DFT results

Within HSE06 on r²SCAN geometries, 1.5×10²¹ cm⁻³ B-doped Si3Ge (P-4m2 host, Si-site dopant fraction 4.17%) (ordered alloy, periodic array of neutral dopants, site beside 4 Si, at the undoped r2SCAN lattice, site symmetry -42m, no spin-orbit coupling) (remark: this method missed its lab check; another form is close in energy, and other methods may prefer it) is found to have a calculated ΔE_g on doping (host-like band edges) of -0.143 eV. InP (F-43m) with Te on 3.7% of the P sites (7.3×10²⁰ cm⁻³) (periodic array of neutral dopants, at the undoped r2SCAN+rVV10 lattice, no spin-orbit coupling) was studied in r2SCAN (remark: the same calculation in HSE06 missed its lab check), where its calculated ΔE_g on doping (host-like band edges) equals 0.017 eV. Si-doped GaAs (F-43m, 8.1×10²⁰ cm⁻³, 3.7% of As sites substituted) (periodically doped with neutral impurities, r2SCAN cell parameters from before doping, excluding SOC) was studied in r2SCAN (remark: the same calculation in HSE06 missed its lab check), where its calculated ΔE_g on doping (host-like band edges) equals -0.036 eV. the R3m phase of InGaZnO4 with titanium impurities occupying 6.25% of the gallium lattice sites (7.7×10²⁰ per cm³) (crystalline, Ga and Zn in distinct layers, ordered neutral dopants, lattice constants fixed at pristine r2SCAN values, SOC neglected) was studied in LAK on r²SCAN geometries (remark: the same calculation in HSE06 missed its lab check), where its calculated ΔE_g on doping (host-like band edges) equals 0.078 eV. Within r2SCAN, Sn-doped InP (F-43m, 3.1×10²⁰ cm⁻³, 1.56% of In sites substituted) (periodically arranged neutral impurities, cell dimensions from r2SCAN+rVV10 for the undoped crystal, no spin-orbit interaction) (remark: the same calculation in HSE06 missed its lab check) is found to have a calculated ΔE_g on doping (host-like band edges) of -0.049 eV. Within LAK on r²SCAN geometries, ZnO (space group P63mc) doped with 1.2×10²¹ cm⁻³ Mo (2.78% of the Zn sublattice) (non-SOC calculation, ordered array of charge-neutral dopants, undoped r2SCAN cell parameters, dopant point group 3m) (remark: the same calculation in HSE06 missed its lab check) is found to have a calculated ΔE_g on doping (host-like band edges) of -0.027 eV. Within LAK on r²SCAN geometries, Fd-3m Si with [Pb_Si] = 1.5×10²¹ cm⁻³ (3.12% of lattice sites) (periodically doped with neutral impurities, r2SCAN cell parameters from before doping, excluding SOC) (remark: the same calculation in HSE06 missed its lab check; other states lie between the host-like edges) is found to have a calculated ΔE_g on doping (host-like band edges) of -0.150 eV. the R3m phase of InGaZnO4 with yttrium impurities occupying 6.25% of the gallium lattice sites (7.7×10²⁰ per cm³) (crystalline, Ga and Zn in distinct layers, ordered neutral dopants, lattice constants fixed at pristine r2SCAN values, SOC neglected) was studied in LAK on r²SCAN geometries (remark: the same calculation in HSE06 missed its lab check), where its calculated ΔE_g on doping (host-like band edges) equals 0.070 eV. Within TASK on r²SCAN geometries, InGaZnO4 (R3m) with Nb on 11.1% of the In sites (1.4×10²¹ cm⁻³) (crystal with Ga and Zn in separate layers, periodic array of neutral dopants, at the undoped r2SCAN lattice, site symmetry m, no spin-orbit coupling) (remark: the same calculation in HSE06 missed its lab check; another form is close in energy, and other methods may prefer it; dopant states pin the Fermi level, so the carrier count is an estimate) is found to have a calculated ΔE_g on doping (host-like band edges) of -0.015 eV. 2H-MoTe2 (P63/mmc) with Re on 4.17% of the Mo sites (5.4×10²⁰ cm⁻³) (bulk layered crystal, periodic array of neutral dopants, at the undoped r2SCAN+rVV10 lattice, site symmetry mm2, no spin-orbit coupling) was studied in r²SCAN on r²SCAN+rVV10 geometries (remark: not checked against measurements; another form is close in energy, and other methods may prefer it; other states lie between the host-like edges), where its calculated ΔE_g on doping (host-like band edges) equals 0.005 eV. Within HSE06 on r²SCAN geometries, SiGe (F-43m) with Tl on 3.12% of the Si sites (7.3×10²⁰ cm⁻³) (ordered alloy, periodic array of neutral dopants, at the undoped r2SCAN lattice, no spin-orbit coupling) (remark: this method missed its lab check) is found to have a calculated ΔE_g on doping (host-like band edges) of -0.185 eV. Within LAK on r²SCAN geometries, InGaZnO4:Nb (R3m, 25% substitution on the Ga site, [Nb] = 3.1×10²¹ cm⁻³) (host crystal with unmixed Ga and Zn layers at its undoped r2SCAN lattice constants, regularly spaced neutral dopants on sites with mirror symmetry only, without spin-orbit effects) (remark: the same calculation in HSE06 missed its lab check; another form is close in energy, and other methods may prefer it; dopant states pin the Fermi level, so the carrier count is an estimate) is found to have a calculated ΔE_g on doping (host-like band edges) of 0.226 eV. P-doped 4H-SiC (P6₃mc, 1.3×10²¹ cm⁻³, 2.78% of C sites substituted) (periodically repeated neutral dopants, h site coordinated by 4 Si, r2SCAN lattice constants of the pristine host, site symmetry 3m, no SOC) was studied in TASK on r²SCAN geometries (remark: the same calculation in HSE06 missed its lab check; another form is close in energy, and other methods may prefer it), where its calculated ΔE_g on doping (host-like band edges) equals -0.175 eV. SiGe (F-43m) with Bi on 3.12% of the Si sites (7.3×10²⁰ cm⁻³) (ordered alloy, periodic array of neutral dopants, at the undoped r2SCAN lattice, no spin-orbit coupling) was studied in r2SCAN (remark: the same calculation in HSE06 missed its lab check), where its calculated ΔE_g on doping (host-like band edges) equals -0.051 eV. Within LAK on r²SCAN geometries, B-doped 4H-SiC (P6₃mc, 1.0×10²¹ cm⁻³, 2.08% of C sites substituted) (ordered neutral k-site dopants, 4 Si neighbors, undoped-host lattice (r2SCAN), site sym. 3m, w/o SOC) (remark: the same calculation in HSE06 missed its lab check; another form is close in energy, and other methods may prefer it) is found to have a calculated ΔE_g on doping (host-like band edges) of -0.149 eV. In-doped β-Ga2O3 (C2/m, 8.33% of Ga sites substituted, 3.2×10²¹ cm⁻³) (neutral dopant in a periodic supercell, site coordinated by 6 O, undoped r2SCAN lattice parameters, without SOC) was studied in HSE06 on r²SCAN geometries (remark: this method missed its lab check), where its calculated ΔE_g on doping (host-like band edges) equals 0.044 eV.